We ran r2SCAN+rVV10 on Ta2CrMn2V (space group C2/m) (remark: doubtful) and found that its average DOS within approximately ±0.2 eV of the Fermi level is 0.803 states/eV per atom, its spin polarization ratio near the Fermi energy is 37.18 % and its largest on-site spin moment is 2.100 μ_B. When half-Heusler HfPtGe (space group F-43m) is calculated with PET-OMat-S (machine-learned potential), the longitudinal sound speed in the polycrystalline material is 4.233 km s⁻¹, the transverse sound velocity vt of the polycrystalline aggregate is 2.134 km s⁻¹ and the elastic-constant Debye temperature TD is 264.1 K.